## MgHg₂BeTe₄ (P-4m2)
hybrid DFT (HSE06) results
calculated Eg^dir: 1.405 eV

## BaMg₂SbBi (P3m1)
PBEsol0 results
calculated Eg^dir: 2.056 eV

## Tl2Ga3P3S3 (Pm), on the lattice of Tl2In3P3S3
DFT (PBEsol) results
calculated Eg^dir: 0.183 eV

## Al6As5Sb (P-4m2)
hybrid DFT (HSE06) results
calculated Eg^dir: 1.725 eV